Computed values

formula & space group & system & functional & remark & result \\
\hline
In2SbTe & P4/mmm & - & HISS & - & D(E) averaged from about 0.2 eV below to about 0.2 eV above EF 0.262 states/eV per atom; average vF 11.32 10⁵ m/s; shear modulus (VRH average) 29.18 GPa; Hill Young's modulus EH 74.59 GPa; C11 88.49 GPa; C12 51.30 GPa \\
TiZr2V intermetallic & F-43m & cell parameters taken from TiNb2V & hybrid DFT (HSE06) & - & D(E) averaged from about 0.2 eV below to about 0.2 eV above EF 1.302 states/eV per atom; average vF 3.777 10⁵ m/s \\
NbRu2Al intermetallic & Fm-3m & +1.6% uniaxial deformation along [001] & optB86b-vdW & - & D(E) averaged from about 0.2 eV below to about 0.2 eV above EF 0.074 states/eV per atom; E(ε) − E(0) 3.615 meV/atom; uniaxial stress σ (positive in tension) 5.031 GPa \\
MgPt3Ag2 & P-3m1 & - & SCAN & - & D(E) averaged from about 0.2 eV below to about 0.2 eV above EF 0.323 states/eV per atom \\
lanthanum cobalt nickel phosphide LaCoNiP2 & I-4m2 & - & hybrid DFT (HSE06) & - & D(E) averaged from about 0.2 eV below to about 0.2 eV above EF 0.327 states/eV per atom; spin polarization around the Fermi energy -5.37 %; shear modulus (VRH average) 67.57 GPa; Hill Young's modulus EH 167.1 GPa; C11 244.9 GPa; C12 32.36 GPa \\
C40 VSi2 & P6222 & [11-20], [1-100] shear strain component = +0.75% & DFT (r2SCAN) & - & D(E) averaged from about 0.2 eV below to about 0.2 eV above EF 0.545 states/eV per atom; E(ε) − E(0) 0.379 meV/atom; tangential stress 1.294 GPa \\
Ni5SiAs & P4/mmm & - & BEEF-vdW & - & D(E) averaged from about 0.2 eV below to about 0.2 eV above EF 0.604 states/eV per atom \\
Co3Cu intermetallic & I4/mmm & - & DFT-LDA & - & D(E) averaged from about 0.2 eV below to about 0.2 eV above EF 1.400 states/eV per atom; average vF 2.263 10⁵ m/s; spin polarization around the Fermi energy -75.98 %; maximum site-projected spin moment 1.645 μB \\
WPtCu intermetallic & P-6m2 & - & optB88-vdW & - & D(E) averaged from about 0.2 eV below to about 0.2 eV above EF 0.429 states/eV per atom; average vF 5.250 10⁵ m/s; Drude ħω_p (rms average over x, y and z) 5.234 eV; basal-plane Drude plasma energy ħω_p 3.998 eV; free-carrier plasma energy in the c direction 7.086 eV; ρ0λ averaged over transport directions 11.69 10⁻¹⁶ Ω m² \\
BaSc2Mg intermetallic & Fm-3m & - & AM05+SOC & - & D(E) averaged from about 0.2 eV below to about 0.2 eV above EF 2.150 states/eV per atom; average vF 1.442 10⁵ m/s \\
RePd2 intermetallic & Cmcm & - & HISS & - & D(E) averaged from about 0.2 eV below to about 0.2 eV above EF 0.422 states/eV per atom \\
MnPt5 intermetallic & P4/mmm & - & hybrid DFT (HSE06) & not the ground state & D(E) averaged from about 0.2 eV below to about 0.2 eV above EF 0.547 states/eV per atom; spin polarization around the Fermi energy 43.94 %; maximum site-projected spin moment 4.361 μB \\
Ti2Ni intermetallic & I4/mmm & - & hybrid DFT (HSE06) & - & D(E) averaged from about 0.2 eV below to about 0.2 eV above EF 0.525 states/eV per atom; average vF 5.023 10⁵ m/s \\
AgAsSe & P-3m1 & cell parameters taken from CuAsSe & hybrid DFT (HSE06) & - & D(E) averaged from about 0.2 eV below to about 0.2 eV above EF 0.274 states/eV per atom \\
Au3Cu & Pm-3m & +2% biaxial strain in the (110) plane & SCAN & doubtful: the k-mesh, or the interpolation on it, may be too coarse & D(E) averaged from about 0.2 eV below to about 0.2 eV above EF 0.321 states/eV per atom; average vF 8.679 10⁵ m/s \\
ordered ZrNiGe0.5Si0.5 & P4mm & - & hybrid DFT (HSE06) & - & D(E) averaged from about 0.2 eV below to about 0.2 eV above EF 0.357 states/eV per atom \\
SrMgZnGa2 intermetallic & I-4m2 & at a pressure of 1 GPa & optB88-vdW & - & D(E) averaged from about 0.2 eV below to about 0.2 eV above EF 0.419 states/eV per atom \\
NiAu3 & P4/mmm & - & optB86b-vdW+SOC & - & D(E) averaged from about 0.2 eV below to about 0.2 eV above EF 0.554 states/eV per atom \\
TiMoAgAl intermetallic & Pmmm & - & optB88-vdW & - & D(E) averaged from about 0.2 eV below to about 0.2 eV above EF 0.496 states/eV per atom; average vF 3.200 10⁵ m/s \\
Mg4Rh3Ir intermetallic & R-3m & - & HSEsol & - & D(E) averaged from about 0.2 eV below to about 0.2 eV above EF 0.368 states/eV per atom \\
PbSi3 & C2/m & - & DFT (r2SCAN) & - & D(E) averaged from about 0.2 eV below to about 0.2 eV above EF 0.060 states/eV per atom \\
ScNbV4 & F-43m & - & DFT (PBEsol) & doubtful: the average over energy may be far from the value at the Fermi level itself, and can even change the other way & D(E) averaged from about 0.2 eV below to about 0.2 eV above EF 2.006 states/eV per atom \\
BaSrAg4 & Immm & - & DFT-LDA & - & D(E) averaged from about 0.2 eV below to about 0.2 eV above EF 0.378 states/eV per atom \\
HfPdNiGa intermetallic & F-43m & - & vdW-DF2 & - & D(E) averaged from about 0.2 eV below to about 0.2 eV above EF 0.694 states/eV per atom; average vF 4.133 10⁵ m/s \\